Calculated properties

Ga2NSb (P3m1) | DFT-PBE | V/N 19.0 Å^3/atom
MnGaRbO4 (Imm2) | PBE+U | largest single-site spin moment (m_max) 3.130 μB